HSE06 gives Te substituting for Ta in GdTaO4 in P2/c (1 in 4) a calculated largest energy gap near the Fermi level of 2.194 eV, a calculated highest occupied to lowest unoccupied eigenvalue gap of 1.324 eV, a total spin moment per cell of 27 μ_B and a largest local magnetic moment (spin contribution) of 6.842 μ_B. DD-RSH-CAM gives K2LaBiSe4 in P2/m a calculated bandgap of 2.73 eV. HSE06 predicts that a neutral In-on-Br antisite (4-fold site) in SrInClBr2 in P21/m (30-atom cell) (remark: doubtful: the cell, or its vacuum, may be too small for this result) has a calculated largest energy gap near the Fermi level of 1.027 eV and a calculated highest occupied to lowest unoccupied eigenvalue gap of 0.605 eV. r²SCAN gives the neutral v_Al defect (site 1 of 5) in Y₂CuAl₇ in P4mm, no. 99 (30-atom simulation cell) a density of states within about 0.4 eV of the Fermi energy of 0.305 states/eV per atom. HSE06 predicts that half-Heusler TiCoAs in F4̄3m, no. 216 has a Voigt–Reuss–Hill shear modulus of 105.7 GPa, a VRH Young's modulus of 267.5 GPa, an elastic stiffness coefficient c11 of 324.7 GPa, an elastic stiffness coefficient c12 of 122.4 GPa, an elastic stiffness coefficient c44 of 108.9 GPa and a Poisson's ratio from the Hill-averaged bulk and shear moduli of 0.265. MS1 gives Fe₂S₃N in Pm, no. 6 (remark: doubtful: it includes the strain energy of another functional's geometry) a formation energy of -0.20 eV/atom. r²SCAN predicts that Hf₅ZrVSb₂ in Amm2, no. 38 has a formation energy of -0.38 eV/atom. LDA+SOC predicts that the (010) UReB₄ surface in Cmmm, no. 65 (9.3 Å thick) has a calculated bandgap of 0.00 eV. HSE06 predicts that the neutral v_Ba defect (next to 3 Ag and 4 Ga) in Ba₄Ag₃Ga in Pmm2, no. 25 (32-atom supercell, elemental reference states) (remark: doubtful: it includes the strain energy of another functional's geometry) has an E_form of 1.65 eV. rVV10 predicts that I substituting for Se (site 4 of 4) in In3Ga5Se4S4 in P3m1 (1 in 12) has a substitution energy of 0.96 eV. r²SCAN predicts that the Ge_W defect in scheelite-type barium tungstate in I4₁/a, no. 88 (with 25% germanium) has a total spin moment per cell of 2 μ_B and a largest local magnetic moment (spin contribution) of 0.589 μ_B. PBEsol gives the (11-20) surface of InGa4NAs4 in R3m (3.9 Å film) an E_vac − E_VBM of 5.36 eV. HSE06 predicts that the (010) Ga₄AlP₄Sb surface in Cm, no. 8 (5.9 Å thick) has a calculated bandgap of 0.91 eV. r²SCAN predicts that the Zn_Ni defect in Pd₄NiCuSn₂ in Pmmm, no. 47 (substitution level 1/4) has a substitution energy of 0.15 eV. r²SCAN predicts that the S_Se defect (next to 1 Cr, 3 Na and 2 Sc) in Na₂ScCrSe₄ in P2/m, no. 10 (substitution level 1/16) has a cell length a of 6.617 angstrom, a length of lattice vector b of 3.834 angstrom, a lattice constant c of 7.193 angstrom, an average of the 6 shortest interatomic distances from the doping site of 2.750 angstrom and a volume change per atom of -0.855 %. r2SCAN+SOC gives Sr3Pd3GaSn2 in Amm2 (remark: doubtful) a density of states within about 0.4 eV of the Fermi energy of 0.419 states/eV per atom. r²SCAN predicts that the neutral Snᵢ defect in Ag₂SnSiTe₄ in Fmm2, no. 42 (32-atom supercell, elemental reference states) has an E_form of 1.12 eV. HSE06 predicts that the neutral Y_Mg defect (site 2 of 3) in CaMg₅Y₄ in P4/mmm, no. 123 (40-atom supercell, elemental reference states) (remark: doubtful: it includes the strain energy of another functional's geometry) has an E_form of 0.98 eV. PET-OMat-S (machine-learned potential) predicts that Lu₂Ni₂Sn in P4/mbm, no. 127 has a Voigt–Reuss–Hill shear modulus of 45.81 GPa, a VRH Young's modulus of 118.2 GPa, an elastic stiffness coefficient c11 of 144.7 GPa, an elastic stiffness coefficient c12 of 66.28 GPa, an elastic stiffness coefficient c13 of 70.77 GPa and an elastic stiffness coefficient c33 of 138.2 GPa. r2SCAN+D3(BJ)-ATM predicts that the (112̄0) Ag₅Al₃ surface in R3m, no. 160 (4.4 Å thick) (remark: doubtful: the cells may differ in a second way, such as a distortion that only some of them made, so their differences needn't come from the stated change) has a WF of 4.37 eV. LDA gives the Na_Au defect in bcc gold (substitution level 1/32) a density of states within about 0.4 eV of the Fermi energy of 0.259 states/eV per atom. EAM (force field) predicts that the (110) L21 TaNi₂Al surface (6.3 Å thick) has a surface energy σ of 1.56 J/m². HSE06 gives BeTlBr₃ in C2/m, no. 12 a cell length a of 11.75 angstrom, a length of lattice vector b of 9.346 angstrom, a lattice constant c of 5.887 angstrom, a ρ of 4.678 g/cm^3, a mean nearest-neighbor separation of 2.389 angstrom and a cell angle beta (conventional cell) of 95.75 degrees. MGGAC predicts that the Lu_Sr defect in SrCu₂O₃ in Cmmm, no. 65 (substitution level 1/6) has a density of states within about 0.4 eV of the Fermi energy of 0.315 states/eV per atom.